Computed values

Mo(CO)6 adsorbed on amorphous SiO2 with 4.1 F per nm², coverage 0.69 per nm², intact by HSE06-D3//r²SCAN+rVV10 (remark: not checked against measurements; one small patch, and a learned potential made the glass; the surface is metastable, as it has a lower form) => E_ads (negative for stable adsorption) -0.74 eV